Simulation summary

Ga₃Pt₂ (space group P3̄m1, #164), relaxed using the r2SCAN functional by LAK → ballistic conductance per unit area across the (0001) plane 0.322 ×10¹⁵ S/m², ballistic conductance per unit area across the (101̄0) plane 0.490 ×10¹⁵ S/m², ballistic conductance per unit area across the (112̄0) plane 0.484 ×10¹⁵ S/m², ballistic conductance per unit area across the (101̄1) plane 0.451 ×10¹⁵ S/m²
otherwise clean Si0.5Ge0.5(001)-2×1, strained to the lattice of Si (−2.0%), reaction H* + H* → H2(g) (recombinative desorption) at neighbouring atoms of two dimers in one row (Si-H and Si-H), 2.36 nm² cell by r²SCAN+rVV10 (remark: one random arrangement of the alloy) → TS distance between the two H atoms that become bonded 0.85 Å, TS bond length of the shorter of the two Si–H bonds that are cleaved 2.05 Å, transition-state interatomic distance of the Si–H bond broken in the reaction, larger of two values 2.08 Å, lower bound on the imaginary frequency of the transition state 607 cm^-1
TaN (space group P-6m2), dissolved Ti, rich limits set by the pure elements or spontaneous vacancies, ignoring other compounds by DFT (r2SCAN) (remark: this method missed its lab check; this route is in doubt) → activation energy for Ta-vacancy-mediated diffusion at equilibrium under Ta-rich conditions, referenced to the most stable site 7.19 eV, activation energy for Ta-vacancy-mediated diffusion at equilibrium under N-rich conditions, referenced to the most stable site 4.54 eV
previously adsorbate-free (101̄0) face of AlN loaded with 4.3 HF per square nanometer, 0.93 nm^2 surface supercell by rev-vdW-DF2//r²SCAN+rVV10 → ΔV_vac relative to the unmodified surface, referenced to the bulk-like potential in the slab interior 1.47 eV
gaseous GaF3(py), name: trifluoro(pyridine)gallium by binary-encounter-Bethe (BEB) theory on Hartree-Fock orbitals with an ωB97M-V threshold (remark: not checked against measurements) → total electron-impact ionization cross section at 12 eV 0.105 Å², total electron-impact ionization cross section at 15 eV 0.695 Å², total electron-impact ionization cross section at 20 eV 2.95 Å², total electron-impact ionization cross section at 30 eV 7.74 Å², total electron-impact ionization cross section at 50 eV 12.9 Å², total electron-impact ionization cross section at 70 eV 14.8 Å²
3-layer stack of H-MoTe2 in AbA BcB CbC stacking, site order: bottom to top, uppercase = anion by rev-vdW-DF2 (remark: not checked against measurements) → E_VBM − E_vac (top side) -5.013 eV, conduction band edge with respect to the vacuum level above the slab -4.146 eV
unsupported (100) slab of rutile SnO₂ (space group P42/mnm) containing 6 cation layers, 2×1 cell, with 1 × (O replaced by 2 F) on each face per 30 Å² cell by one-shot HSE06 on r²SCAN+rVV10 orbitals and geometries (remark: not checked against measurements; a one-shot gap may be too wide; the k-mesh can miss a band edge) → depth of the bulk conduction band minimum below the mean vacuum level of the two faces 7.10 eV
InAs (space group F-43m) doped with Sn to 1.1×10²¹ cm⁻³ (6.25% substitution of In), neutral dopants in a periodic supercell, lattice constants fixed at the undoped r2SCAN+rVV10 values, without SOC by LAK on r²SCAN geometries (remark: the same calculation in HSE06 missed its lab check) → Burstein–Moss shift of the undoped host at the same electron concentration in the rigid-band approximation 1.425 eV, optical effective mass of the undoped host in the rigid-band approximation at the same electron concentration 0.270 m_0, unscreened plasma energy E_p for an equal density of conduction electrons in the frozen band structure of the undoped crystal 2.38 eV
formation of the [SnF₃(OH)₂(H₂O)]⁻ anion by H⁺ release from aqueous [SnF₃(OH)(H₂O)₂] by ωB97M-V/SMD//B3LYP-D4 with 12 explicit outer waters plus a DLPNO-CCSD(T) correction found without them (remark: the same calculation in ωB97M-V/SMD missed its lab check; the method's mean absolute error on like measurements is 1.9 log units) → acid ionization constant (pK_a) at 25 °C 4.3
gas-phase dissociative electron attachment e⁻ + AlMe(vinyl) → AlMe + C2H3⁻ by ωB97M-V//ωB97X-D3(BJ) (remark: not checked against measurements) → thermochemical threshold at 0 K 1.42 eV
interstitial O in amorphous In-Ga-Zn-O with an In:Ga:Zn atomic ratio of 2:1:3, at a site where it rests at charge 0 as a peroxide ion, with O bonded to In at 2.16 Å, In at 2.25 Å, In at 2.29 Å, and O bonded to Zn at 2.07 Å, Zn at 2.10 Å by hybrid DFT (HSE06) (remark: a learned potential made the glass; not checked against measurements, and a related check on crystals missed; a single hole may be bound too weakly; one site in one model; includes a lasting rearrangement of the glass; a lower form of another sort isn't counted) → effective U of the defect -0.95 eV
amorphous InGaZnO4 of low density (4.75 g/cm³), O atom (bonded to 3 In and 1 Zn; 3.91 Å from the defect) at interstitial H (charge -1; as H on metal; nearest metals Ga at 1.6 Å, In at 2.6 Å, Zn at 2.7 Å, In at 3.4 Å and Ga at 3.6 Å) by DFT (r2SCAN) (remark: not checked against measurements; a learned potential made the glass; usually not the lowest form at this charge; without the cell's charged background, about 0.2 eV higher per unit of positive charge; with the core hole its sign may differ) → initial-state O 1s core-level binding energy shift relative to the O average in the defect-free film 0.48 eV, initial-state ΔBE(O 1s) vs. the same atom without the defect -0.09 eV
(CH₃)₃CN/Mo(111), cell cross-section 1.2 nm^2 by r²SCAN+rVV10//rev-vdW-DF2 (remark: not checked against measurements; a forced packing, past saturation) → Ē_f per adsorbate (θ = 5.0 nm⁻², zero of energy: CH₄(g), NH₃(g), H₂(g)) 3.01 eV
sapphire (aluminum(III) oxide), interstitial ruthenium atom (Ruᵢ), most stable configuration on the diffusion path by hybrid DFT (HSE06) (remark: not checked against measurements) → ΔV_rel (q = +2, E_F = E_V) 15.5 Å³, relaxation volume (charge state +2, electron reservoir at the CBM) 31.9 Å³
amorphous Ga-Zn oxide (Ga:Zn = 5:1), O atom (bonded to 2 Ga and 1 Zn; 3.22 Å from the defect) at an O vacancy (charge 0; the missing O was bonded to 2 Ga and 2 Zn; nearest metals Ga at 1.5 Å, Ga at 1.7 Å, Zn at 2.5 Å, Zn at 2.6 Å and Ga at 3.3 Å) by HSE06 on r²SCAN geometries (remark: such values missed their lab check; a learned potential made the glass) → ¹⁷O C_Q 5.42 MHz
amorphous oxide of Ga and Zn in the atomic ratio 1:1, Ga atom (neighbours O at 1.77, 1.88, 1.90 and 1.92 Å; nearest metal Ga at 2.79 Å; 2.38 Å from the defect) at an O vacancy holding two H (charge +1; as two H on metals; the missing O was bonded to 2 Ga and 1 Zn; nearest metals Ga at 2.0 Å, Zn at 2.0 Å, Ga at 2.4 Å, Zn at 3.1 Å and Ga at 3.2 Å) by LAK on r²SCAN geometries (remark: a learned potential made the glass; the structure isn't a minimum in HSE06; this form is never the stable one in HSE06) → integrated s spin density within the atom's PAW sphere -0.001 electrons, α minus β p-electron population in the atom's PAW sphere -0.001 electrons, l = 2 spin population in the atom's PAW augmentation sphere 0.001 electrons
adsorbed Ru cluster of size n = 6 on Ir(111), lowest-energy structure found, unreacted with the surface by DFT (PBEsol) (remark: the same calculation in r2SCAN+rVV10 missed its lab check) → energy released per atom when isolated adatoms aggregate into the cluster (positive if exothermic) 0.95 eV, energy cost of splitting off one atom as an isolated adatom 1.58 eV, energy per atom relative to the bulk metal 1.15 eV, per-atom atomization energy of the supported cluster, to free atoms and the bare surface 6.62 eV, splitting energy into 4-atom + 2-atom adsorbed clusters 1.86 eV, splitting energy into 3-atom + 3-atom adsorbed clusters 1.84 eV
otherwise clean Ge(001)-2×1, reaction GeH2* → GeH* + H* (decomposition of an adsorbed fragment; the group's H moves to a surface Ge atom that is two bonds from its site) bridging the two atoms of one dimer (Ge and Ge), 2.56 nm² cell by HSE06-D3(BJ)//r²SCAN+rVV10 (remark: not checked against measurements) → energy of the products relative to the reactants -0.07 eV
L12 scandium trialuminide by PBEsol + Boltzmann transport (remark: the same calculation in r2SCAN missed its lab check) → electron mean free path at 295 K, ρλ/ρ_ph 21.1 nm, current-weighted electron mean free path at 295 K 22.8 nm
tetragonal (P42/nmc) Hf0.5Zr0.5O2 with Bi on 12.5% of the cation sites and compensating vacancies on 3.12% of the O sites, stress-free, one quasi-random Hf14Zr14Bi4O62 cell by r²SCAN+rVV10 (remark: the tetragonal cell is distorted, and is tetragonal only on average) → effective coordination number (ECN) of O 3.3, d_mean(O), bond length 2.150 Å
the reaction cyclo[CCHCH2CHCHCHCHCH]* → cyclo[CCCH2CHCHCHCHCH]* + H* on Cu(111) by r²SCAN+rVV10//rev-vdW-DF2 (remark: the same calculation in rev-vdW-DF2 missed its lab check) → E_a from the adsorbed reactant 1.11 eV
[In(C₂O₄)(OH)(H₂O)₃] (solvent: water), octahedral, singlet, ligand bound by 2 carboxyl O; ligand, in any protonation state: oxalate by ωB97M-V/SMD//B3LYP-D4 with 12 explicit outer waters (remark: a structure keeps a stray imaginary mode) → sum of IAO charges on the outer-shell water molecules 0.24 e
gaseous TiCl2(OtBu), name: (tert-butoxo)dichlorotitanium by B2GP-PLYP-D3(BJ)//ωB97X-D3(BJ) (remark: not checked against measurements) → IE_v 7.91 eV, first adiabatic ionization energy 7.64 eV, vertical electron affinity EA_v 0.67 eV, adiabatic electron affinity (AEA) 1.19 eV, vertical detachment energy (VDE) of the anion 1.66 eV
silicon (100) surface (2×1) whose dimers each carry one hydrogen atom and one OH group, with all the groups on the same side of the row, Cl atom (bonded to Ta; one of 5 alike) of intact adsorbed TaCl5, areal coverage of 0.85 per square nanometer by r²SCAN+rVV10 → Cl–Ta bond length 2.35 Å, vertical offset Δz from the highest non-H atom of the pre-adsorption surface 0.5 Å
2H-MoS2 (space group P63/mmc), Ce on Mo's site by r²SCAN+rVV10 with HSE06 band edges (remark: not checked against measurements) → zero-phonon transition energy for hole capture by the q = -2 defect 0.80 eV, Franck–Condon shift for hole capture at charge -2 0.01 eV, emission FWHM at room temperature for hole capture in charge state -2 0.06 eV
gaseous Ta(NtBu)Cl3, name: (tert-butylimido)trichlorotantalum by binary-encounter-Bethe (BEB) theory on Hartree-Fock orbitals with an ωB97M-V threshold (remark: not checked against measurements; Hartree-Fock's electronic state may differ from DFT's) → total electron-impact ionization cross section at 10 eV 0.0962 Å², total electron-impact ionization cross section at 12 eV 0.624 Å², total electron-impact ionization cross section at 15 eV 2.42 Å², total electron-impact ionization cross section at 20 eV 8.26 Å², total electron-impact ionization cross section at 30 eV 16.4 Å², total electron-impact ionization cross section at 50 eV 23.3 Å²
Ru(PF₂)₂(PF₃)₂* fragmentation step giving Ru(PF₂)(PF₃)₂* + PF₂* on an Ru(0001) slab by r²SCAN+rVV10//rev-vdW-DF2 (remark: this method puts whole depositions too far uphill) → reaction energy with each species adsorbed separately 0.21 eV
L12 Cu₃Pd by LAK (remark: not checked against measurements) → ballistic conductance per unit area across the (001) plane 0.887 ×10¹⁵ S/m², ballistic conductance per unit area across the (110) plane 0.959 ×10¹⁵ S/m², ballistic conductance per unit area across the (111) plane 0.929 ×10¹⁵ S/m², mean ballistic G/A, averaged over all planes 0.927 ×10¹⁵ S/m²
α-quartz SiO2(0001) with 9.7 F per nm², etch step (*O)SiF3 + HF(g) + HF(g) → *OH + HF(g) + SiF4(g) (HF breaking the last Si-O back bond, with a second HF as the proton's relay; once the site has reacted with 1 HF), 1.44 nm² cell by r²SCAN+rVV10 (remark: a lower adsorbed state, with the proton already passed, may exist) → ZPE correction to the coadsorption energy of both molecules before reaction 0.14 eV
CoCl(NH₃) + Cl⁺ dissociation channel of isolated CoCl₂(NH₃)⁺ by ωB97M-V//ωB97X-D3(BJ) (remark: not checked against measurements) → dissociation energy (T = 0 K) 7.24 eV
one iron atom on an unsupported 1H-WSe₂ monolayer with a pair of selenium vacancies stacked directly above one another in the two faces, relaxed adsorption geometry by r²SCAN+rVV10 (remark: this method missed its lab check) → normal distance to the central plane of the 2D layer 1.84 Å
single Sr atom on a freestanding h-BN monolayer with a tetravacancy made by removing one nitrogen atom and its three nearest neighbours, at the saddle point for penetration through the sheet by r²SCAN+rVV10 → deformation energy of the sheet 0.48 eV